{"formula": "SrCuMnGe2", "sg": "I-4m2, no. 119", "case": "+3% uniaxial strain along [001]", "xc": "DFT (LDA)", "mean atomic volume [Å^3/atom]": 17.8}
{"formula": "SbN9", "sg": "R-3, no. 148", "case": "at 0.5 GPa", "xc": "r²SCAN+D3(BJ)", "mean atomic volume [Å^3/atom]": 13.7}
{"formula": "Ni2Pd2Cu", "sg": "Cmcm, no. 63", "xc": "EAM (force field)", "mean atomic volume [Å^3/atom]": 12.9}
{"formula": "CoAu2CuIn", "sg": "P3m1, no. 156", "xc": "MACE-MPA-0 (machine-learned potential)", "mean atomic volume [Å^3/atom]": 18.1}
{"formula": "TiPdNiAl", "sg": "P-6m2", "case": "-2% biaxial strain in the (10-10) plane", "xc": "DFT (r2SCAN)", "remark": "doubtful: the differences between the cells may be largely numerical noise or rounding", "density of states within about 0.2 eV of the Fermi energy [states/eV per atom]": 0.671}
{"formula": "palmierite-type Ba3V2O8", "xc": "G0W0+BSE", "binding energy Eb of the lowest-energy direct exciton [eV]": 1.958, "photon energy of the first optically allowed exciton resonance [eV]": 4.557, "n(589 nm) with excitonic effects": 1.932}
{"formula": "Ga3BN3Sb", "sg": "Cm, no. 8", "case": "at 9 GPa", "xc": "DFT (r2SCAN)", "mean atomic volume [Å^3/atom]": 13.0}
{"formula": "fcc Ir", "case": "+3% biaxial strain in the (110) plane, other dimensions held", "xc": "hybrid DFT (HSE06)", "density of states within about 0.2 eV of the Fermi energy [states/eV per atom]": 0.711, "average Fermi velocity [10⁵ m/s]": 9.704}
{"formula": "Rb2ZnHgF6", "sg": "Fm-3m", "xc": "DFT (LDA)", "compression modulus [GPa]": 82}
{"formula": "SmCo3B2", "sg": "P6/mmm", "xc": "DFT (r2SCAN)", "density of states within about 0.2 eV of the Fermi energy [states/eV per atom]": 0.716, "spin polarisation in the vicinity of the Fermi level [%]": 69.64, "maximum atom-resolved spin moment [Bohr magnetons]": 5.177}
{"formula": "PbNbF6", "sg": "Fm-3m, no. 225", "xc": "DFT (r2SCAN)", "E_form [eV/atom]": -2.93}
{"formula": "CrPt9Au2", "sg": "P4/mmm, no. 123", "xc": "DFT-PBEsol", "spin polarisation in the vicinity of the Fermi level [%]": 17.84}